Calculations on Ti2Mo3Co3 [Amm2] with r2SCAN yield a density of states within about 0.2 eV of the Fermi energy of 1.258 states/eV per atom.

Calculations on Pd3Ag3Sn2 [Pmm2, #25] with PBE yield a density of states within about 0.2 eV of the Fermi energy of 0.405 states/eV per atom.

With PBE, we obtain for TiVGe4 [F222, #22] a density of states within about 0.2 eV of the Fermi energy of 0.455 states/eV per atom.

Calculations on MgHfHg6 [P-6m2, #187] (uniaxial [0001] strain of -2.25%) with PBE yield a density of states within about 0.2 eV of the Fermi energy of 0.495 states/eV per atom, a total energy per atom referenced to zero strain of 1.455 meV per atom and a longitudinal stress in uniaxial tension (+) or compression (−) of -1.043 GPa.

Calculations on α′-Ag3In [Pm-3m, #221] with PBE (remark: doubtful) yield a density of states within about 0.2 eV of the Fermi energy of 0.316 states/eV per atom.

With PBE, we obtain for Ba2TiMnO6 [P4/mmm, #123] (remark: not the ground state) a density of states within about 0.2 eV of the Fermi energy of 0.104 states/eV per atom, a spin polarization around the Fermi energy of 93.49 % and a maximum local spin moment of 2.729 Bohr magnetons.

With PBE, we obtain for PbHgSe2 [R-3m, #166] a density of states within about 0.2 eV of the Fermi energy of 0.208 states/eV per atom and a mean Fermi velocity ⟨vF⟩ of 5.206 10⁵ m/s.

With WC+SOC, we obtain for B2 RuAl a density of states within about 0.2 eV of the Fermi energy of 0.795 states/eV per atom and a mean Fermi velocity ⟨vF⟩ of 5.438 10⁵ m/s.